compound & space group & system & functional & remark & result \\
\hline
freestanding (0001)-oriented α-Ga$_{2}$O$_{3}$ (corundum structure, R-3c) film 10 cation layers thick & - & indices based on a 5.0 × 5.0 × 13.4 Å unit cell, bare surfaces & r²SCAN+rVV10 & not checked against measurements & E$_{surf}$ (mean of both faces) 1.50 J/m^2; energy relative to the bulk β (C2/m) phase 200.9 meV per cation; energy of the crystal that it was cut from relative to the bulk β (C2/m) phase -1.3 meV per cation; absolute difference in E$_{vac}$ between the top and bottom surfaces 0.00 eV \\
a-InGaZnO$_{4}$ (low density, 5.24 g/cc) & - & Ga atom (neighbours O at 1.83, 1.84 and 1.86 Å; H at 1.63 Å; nearest metal Zn at 3.10 Å; 1.63 Å from the defect) at an O vacancy holding one H (charge -1; as H on metal; the missing O was bonded to 1 In, 1 Ga and 1 Zn; nearest metals Zn at 1.6 Å, Ga at 2.1 Å, In at 2.7 Å, In at 3.6 Å and In at 3.7 Å) & r²SCAN & such values missed their lab check; a learned potential made the glass; metals trap two of the electrons, and in HSE06 such forms are almost never as stable as charge +1; includes a lasting rearrangement of the glass & ⁷¹Ga NMR quadrupolar coupling parameter C_Q 8.8 MHz; asymmetry parameter η of the electric field gradient tensor 0.72 \\
In at the bcc Mo Σ5 (310)[001] symmetric tilt GB & - & replacing molybdenum 2.1 Å from the grain-boundary plane, one solute atom for every 0.78 nm² & r²SCAN & this method missed its lab check & solute binding energy relative to a substitutional site in bulk Mo, negative if bound -0.30 eV \\
amorphous oxide with a metal composition of In:Ga:Zn = 3:1:2 & - & In atom (bonded to 5 O; to 6 O without the defect; 2.58 Å from the defect) at an O vacancy (charge +2; the missing O was bonded to 1 In and 2 Zn; nearest metals Zn at 2.2 Å, In at 2.6 Å, Zn at 2.9 Å, Zn at 3.2 Å and In at 3.2 Å) & LAK on r²SCAN geometries & such values missed their lab check, which had only other elements; a learned potential made the glass; the sign means little, as η is near 1 & C_Q(¹¹⁵In) 242 MHz \\
glassy In$_{2}$O$_{3}$ & - & O atom (bonded to 3 In; 3.97 Å from the defect) at interstitial H (charge -1; as a hydroxyl; nearest metals In at 2.3 Å, In at 2.6 Å, In at 2.7 Å, In at 2.8 Å and In at 3.0 Å) & LAK on r²SCAN geometries & such values missed their lab check; a learned potential made the glass; it may ionize in a larger cell; metals trap two of the electrons, and in HSE06 such forms are almost never as stable as charge +1; includes a lasting rearrangement of the glass & oxygen-17 quadrupolar coupling C_Q 4.04 MHz \\
wurtzite ZnO & P6$_{3}$mc & Cr atom occupying a Zn lattice site (Cr$_{Zn}$) & DD-RSH-CAM & this method missed its lab check on levels & E$_{ZPL}$ (electron capture, initial charge +2) 2.08 eV; lattice relaxation energy for electron capture by the +2 charge state 1.49 eV; mean phonon energy ħω for electron capture at q = +2 86 meV; lower-bound Huang-Rhys factor for capture of an electron by the defect with charge +2 17.4; classical ΔE$_{b}$ for nonradiative electron capture at charge +2 0.06 eV \\
anatase TiO$_{2}$(001) hydroxylated to 4.7 terminal OH groups/nm² & - & Ti atom (in C6H18N3Ti; bonded to 3 N, and to O of the surface) of the adsorbed product of the step O-H* + Ti(NMe2)4 → O-Ti(NMe2)3* + HNMe2, θ = 0.78 nm⁻² & r²SCAN on r²SCAN+rVV10 geometries & the real surface's full reconstruction is left out; the product may have lower forms & Bader charge on Ti in the ground state 2.04 e; atoms-in-molecules (AIM) charge on Ti with the core vacancy present and its charge counted 1.78 e; extra electrons in the adsorbate's Bader volumes with the core hole relative to the ground state (overestimate of charge transfer) 0.19 \\
acid attack by H$_{3}$O⁺ on the phosphosilicate glass (PSG) model cluster PO(OH)$_{2}$-OPO(OH)$_{2}$ in water with hydrolysis of the P–O bond & - & associative pathway, 3 additional explicit waters, etchant concentration 1 mol/L & r²SCAN-D4/SMD//B3LYP-D4 & this method missed its lab check; probably too high, as the hydronium must stay beside the bond & Gibbs energy of activation at 25 °C taken as the largest increase from the reactants or any preceding minimum 86.8 kJ/mol; lg(k/s⁻¹) per bond from Eyring theory at 25 °C and c(etchant) = 1 mol/L -2.4 \\
Ru at an W site in a-W$_{36}$Si$_{14}$N$_{50}$ & - & averaged over sites & RPBE on r²SCAN geometries & not checked against measurements; a learned potential made the glass; other atoms move most in some hops; the glass settled further at some sites; sites were chosen for an easy hop of the host's atom & vacancy-mediated migration barrier into an adjacent W vacancy 1.05 eV \\
bare C54-TiSi2(001) & - & surface Ti atom (bonded to H and 7 Si, and to C and Al of the adsorbate; 0.1 Å above the adsorbate-free surface's top heavy atom) beside intact adsorbed AlMe3, coverage 0.64 per nm² & PBEsol ΔSCF on r²SCAN+rVV10 geometries & its lab check passed, but had no case like this; the thin slab distorts; the surface is metastable, as it has a lower form; a bond of the surface opens & Ti 2p3/2 chemical shift referenced to the substrate's own Ti 2p3/2 line 0.51 eV \\
amorphous oxide with a metal composition of In:Ga:Zn = 1:4:1 & - & O atom (bonded to 1 In and 3 Ga; to 1 In and 2 Ga without the defect; 3.03 Å from the defect) at an O vacancy holding one H (charge -1; as H on metal; the missing O was bonded to 3 Ga; nearest metals Ga at 1.8 Å, Ga at 2.2 Å, Ga at 2.4 Å, Ga at 2.8 Å and Zn at 3.2 Å) & r²SCAN & such values missed their lab check; a learned potential made the glass; it may ionize in a larger cell; metals trap two of the electrons, and in HSE06 such forms are almost never as stable as charge +1 & oxygen-17 quadrupolar coupling C_Q 5.21 MHz; asymmetry parameter η of the electric field gradient tensor 0.40 \\
gas-phase dissociation WOCl4(NHMe2) → WOCl3(NHMe2) + Cl & - & - & PBE0-D3(BJ)//ωB97X-D3(BJ) & not checked against measurements & ΔE$_{diss}$(0 K) 2.34 eV \\
splitting of Si(OH)$_{3}$-OH at its Si-O bond by HF$_{2}$⁻ dissolved in water & - & no further explicit waters, etchant at 1 mol/L, associative path & B3LYP-D4/C-PCM & this method missed its lab check; with so few waters the separated reactants lie too high, so the etchant seems too reactive & G(top) − G(bottom) at 25 °C for the two points that set the ωB97M-V barrier 48.2 kJ/mol \\
zinc-blende GaAs & F-43m & H atom occupying an As lattice site (H$_{As}$), charge state +2, off-center H, free-carrier scattering neglected, defect concentration 1×10²⁰ cm⁻³ & PBEsol (partly with r²SCAN force constants) + T-matrix and Boltzmann transport & the same calculation in r2SCAN missed its lab check on dopants that give free carriers; the defect's scattering is probably a little low; rough, as an atom is too loosely held to be harmonic & κ$_{L}$ at 200 K 13.8 W/(m·K); κ$_{L}$ at 400 K 8.95 W/(m·K); κ$_{L}$ at 600 K 6.76 W/(m·K) \\
Ir adatom (single) on Ir(111), top layer Ir_3Bi in composition & - & - & RPBE & the same calculation in r2SCAN+rVV10 missed its lab check on metal adatoms; the adatom is metastable, as it's lower once it enters or rearranges the surface; the added element's arrangement is assumed & E$_{b}$ of the adatom relative to the free atom (negative = bound) -4.673 eV \\
thermal ALD of NiAl on Al/Ni-terminated NiAl(110) from Ni(tmeda)Cl2, then Al(CH3)3, then H2 & - & doses: 10 Pa for 2 s then 100 Pa for 10 s then 100 Pa for 10 s, with 5 s purges, tmeda: tetramethylethylenediamine & a mean-field microkinetic model on optB88-vdW//rev-vdW-DF2 (worse than guessing on published processes) & this model missed its lab check; the model has no sink for the precursor's carbon, so any that stays limits growth; no growth of NiAl, with solid AlN favoured; that may be false, as this functional puts deposition too far uphill; not yet steady; a gap in growth may be false, as a full layer can jam in the model & net Al deposition per ALD cycle at 300 °C 0.12 atoms/nm²; net Ni deposition per ALD cycle at 300 °C 0.082 atoms/nm² \\
Cu & Fm-3m & substitutional F (F$_{Cu}$), periodic simulation cell of 108 sites & r²SCAN & - & F Bader charge -0.75 e; minimum F-Cu distance 2.26 Å; F off-site displacement 0.36 Å; number of nearest neighbors of the F atom 6; relaxation volume ΔV$_{rel}$ 0.9 Å3; minimum principal value of the elastic dipole tensor P$_{ij}$ 0.8 eV \\
thiophene adsorbed on amorphous Al2O3 with 7.2 OH per nm² & - & 0.90 intact molecules per nm² & r²SCAN+rVV10 & one small patch, and a learned potential made the glass; the surface is metastable, as it has a lower form; a bond of the surface opens & adsorption-induced deformation energy of the surface 0.03 eV; adsorbate strain energy (distortion/interaction analysis) 0.01 eV; adsorbate-surface interaction energy E$_{int}$ at the adsorbed geometry -0.77 eV; dispersion component of the adsorption energy from the nonlocal correlation functional -0.32 eV \\
3C-SiC & F-43m & Li on Si's site, neutral, 3 unpaired electrons, 1e20 defects/cm³ & r²SCAN + T-matrix and Boltzmann transport & this method missed its lab check; leaves out scattering by the defect's spin or reorientation; the change in the bonds probably reaches beyond the atoms calculated & average defect scattering rate of 2 THz phonons from mass contrast alone 0.036 ns⁻¹; average defect scattering rate of 3 THz phonons from mass contrast alone 0.18 ns⁻¹; average defect scattering rate of 4 THz phonons from mass contrast alone 0.58 ns⁻¹; average defect scattering rate of 6 THz phonons from mass contrast alone 2.9 ns⁻¹; average defect scattering rate of 8 THz phonons from mass contrast alone 10 ns⁻¹; average defect scattering rate of 12 THz phonons from mass contrast alone 72 ns⁻¹ \\
NbAl$_{3}$ & I4/mmm & (103) face, outer planes as cut: Al/Nb/Al/Al at depths of 0.0/0.6/1.2/1.7 Å, axes: 3.8 × 3.8 × 8.6 Å & r²SCAN+rVV10//rev-vdW-DF2 & not checked against measurements & E$_{surf}$ (at mid-range chemical potentials) 2.94 J/m^2 \\
an isolated pair of neutral F and Cu atoms & - & lowest electronic state found, relative to the separate atoms & scalar-relativistic LDA & not checked against measurements & interatomic potential at 0.15 Å 8892.8 eV; interatomic potential at 0.2 Å 5038.1 eV; interatomic potential at 0.25 Å 3151.8 eV; interatomic potential at 0.3 Å 2123.4 eV; interatomic potential at 0.35 Å 1444.2 eV; interatomic potential at 0.4 Å 984.7 eV \\
bare Si(100) p(2×2) surface with tilted dimers & - & surface Si atom (bonded to 3 Si, and to C of the adsorbate; 0.3 Å below the adsorbate-free surface's top heavy atom; one of 4 alike) beside intact adsorbed benzene, θ = 0.85 nm⁻² & PBEsol ΔSCF on r²SCAN+rVV10 geometries & - & Si 2p3/2 BE (vs. E$_{vac}$ of the adsorbate-free surface, one-point calibration to experiment) 104.35 eV; Si 2p3/2 chemical shift referenced to the substrate's own Si 2p3/2 line 0.01 eV \\
shorted MIM capacitor with a wurtzite ZnO(0001) dielectric and Pt(111) electrodes & - & film thickness 8 cation planes, face-centered cubic platinum strained in-plane to match the film, atomically sharp interfaces, single-domain state & LDA on r²SCAN+rVV10 geometries & not checked against measurements; carriers spilled into the film in r2SCAN+rVV10, so barriers and fields reflect a pinned band edge, not the interface & electric field in the film perpendicular to the interfaces (positive in the polarisation direction) 3.2 MV/cm \\
orthorhombic antipolar HfO$_{2}$ (space group No. 61, Pbca) containing antimony on 18.8% of its cation sites and charge-balancing oxygen vacancies on 4.69% of its O sites & - & stress-free, Hf$_{26}$Sb$_{6}$O$_{61}$ SQS supercell, one configuration & HSE06 on r²SCAN+rVV10 geometries & not checked against measurements; a more distorted form of the stress-free antipolar phase is lower & energy difference from the polar Pca2_1 phase, E − E(Pca2_1) 27.2 meV per formula unit \\